## tetragonal CaMg6VO8 [P4/mmm], 300 K
r2SCAN+U results
lattice thermal conductivity (a): 20 W/(m K)
lattice thermal conductivity (b): 20 W/(m K)
lattice thermal conductivity (c): 18 W/(m K)

## orthorhombic C2H3N [Cmc21]
r2SCAN+rVV10 results
isochoric specific heat at 298 K: 1.59 J/(g K)

## orthorhombic Na2MnCl4 [Pbam]
r2SCAN+U results
magnetic moment: 0.00 μB per atom

## cubic Ca8N4S [F-43m]
r²SCAN results
mean longitudinal polar phonon: 49 meV

## orthorhombic TbNiAl2 [Cmcm]
r²SCAN results
phonon energy below which half of the resistivity at 77 K lies: 12 meV

## tetragonal Ti2Ni2AlSb [I-42d], 300 K
r²SCAN results
frequency below which heat is carried (50%): 69 cm-1
frequency below which heat is carried (90%): 171 cm-1

## tetragonal Zr2ON2 [I4/mmm], 600 K
r²SCAN results
cubic forces at classical thermal displacements percent of harmonic: 18
four phonon percent of heat carrying phonons scattering: 21
tunnelling percent of conductivity: 4

## orthorhombic CsDyZnSe3 [Cmcm]
r2SCAN+rVV10 and r2SCAN results
mean longitudinal polar phonon: 22 meV